## HfV2N (P4/nmm)
PET-OMAD-S (machine-learned potential) results
lowest q = 0 optical phonon frequency ν_opt (minus sign if imaginary): 90.38 cm⁻¹